Calculated properties

With DFT (PBEsol), we obtain for VTiO4 [Pnc2, #30] a magnetic moment of 0.17 μB per atom.